First-principles data

Os in solid solution in AlRu (space group No. 221) (chemical-potential range limited by precipitation of the pure elements or by vacancies forming spontaneously, without other compounds as competing phases) was studied in PBEsol on r2SCAN geometries (remark: the same calculation in r2SCAN missed its lab check), where its equilibrium activation energy for diffusion by the Ru vacancy mechanism, relative to its most stable site (Ru-rich limit) equals 4.44 eV and its activation energy for Ru-vacancy-mediated diffusion at equilibrium under Al-rich conditions, referenced to the most stable site equals 3.19 eV. Within r²SCAN, Mo in solid solution in RuSi (space group No. 221) (chemical-potential range limited by precipitation of the pure elements or by vacancies forming spontaneously, without other compounds as competing phases) (remark: this method missed its lab check; may not be converged with the cell's size; this route is in doubt) is found to have an equilibrium activation energy for diffusion by the Ru vacancy mechanism, relative to its most stable site (Ru-rich limit) of 4.74 eV and an activation energy for Ru-vacancy-mediated diffusion at equilibrium under Si-rich conditions, referenced to the most stable site of 4.47 eV. Dissolved Au in RuTi (space group Pm-3m) (rich limits set by the pure elements or spontaneous vacancies, ignoring other compounds) was studied in RPBE on r2SCAN geometries (remark: the same calculation in r2SCAN missed its lab check; this route is in doubt), where its equilibrium activation energy for diffusion by the Ru vacancy mechanism, relative to its most stable site (Ru-rich limit) equals 6.91 eV and its activation energy for Ru-vacancy-mediated diffusion at equilibrium under Ti-rich conditions, referenced to the most stable site equals 4.56 eV. Within PBEsol on r2SCAN geometries, Sn in solid solution in Al3Ru2 (space group No. 139) (chemical-potential range limited by precipitation of the pure elements or by vacancies forming spontaneously, without other compounds as competing phases) (remark: the same calculation in r2SCAN missed its lab check; this route is in doubt) is found to have an equilibrium activation energy for diffusion by the Ru vacancy mechanism, relative to its most stable site (Ru-rich limit) of 8.05 eV, an activation energy for Al-vacancy-mediated diffusion at equilibrium under Ru-rich conditions, referenced to the most stable site of 3.12 eV, an activation energy for Ru-vacancy-mediated diffusion at equilibrium under Al-rich conditions, referenced to the most stable site of 3.75 eV and an equilibrium activation energy for diffusion by the Al vacancy mechanism, relative to its most stable site (Al-rich limit) of 4.42 eV.